DFT results

| crystal | system | functional | remark | log10(k_−1/s⁻¹) for the reverse step at 250 °C |
|---|---|---|---|---|
| W(110) (clean surface) | reaction HfCl4 → HfCl3* + Cl*, 10 Pa gas pressure, 1.13 nm² cell | transition-state theory on r2SCAN+rVV10 | this method missed its lab check on sticking probabilities; other bonds change too | 12.2 |
| Ru(0001) (clean surface) | reaction Hf(NMe2)4 → C8H23HfN4* + H* (by C-H scission; Hf(NMe2)4 = tetrakis(dimethylamido)hafnium) at a full inhibitor layer of ethanethiol (bound by EtSH → C2H5S* + ½ H2; 6.3 per nm²), less one molecule per cell,, 10 Pa gas pressure, 1.57 nm² cell | transition-state theory on optB88-vdW//r2SCAN+rVV10 | not checked against measurements; a product has no bond to the surface, and might desorb; with estimated vibrations | 6.1 |